crystal, space group, method, remark, formation enthalpy [eV atom⁻¹]
CsRb3Pb2Sn2, Pm, PET-OMAD-S (machine-learned potential), -, -0.1
Zr4ZnCdO, P-1, r²SCAN, -, -0.9
NaTlIn2Cl4, P2/m, r²SCAN, -, -1.2
Ti2Pd2GaSb, Ama2, r²SCAN, -, -0.7
RuNi3Ag3Al, R3m, optPBE-vdW, doubtful: it includes the strain energy of another functional's geometry, 0.2
SnSc4Te7, P-3m1, vdW-DF2, -, -1.0
Cs2TiF2Cl4, C2/m, PBEsol, -, -2.4
Hg3ZnSTe3, R3m, PET-OMat-S (machine-learned potential), -, -0.2
IrNi12Ga3, P4/mmm, r²SCAN, -, -0.2
V5CuFe4, P4/mmm, PBEsol, -, -0.1
RhCo3Ni, Imm2, MACE-MPA-0 (machine-learned potential), -, 0.0
Ni2RuAl4, R3m, PBEsol, -, -0.2
L12 Ni3Fe, Pm-3m, PBEsol, -, -0.1
PbMgSn2Te4, Cmmm, PBEsol, -, -0.4
Ti3Ru2In3, P-62m, r²SCAN, -, -0.4
HfS2, R-3m, OFR2, doubtful: it includes the strain energy of another functional's geometry, -1.7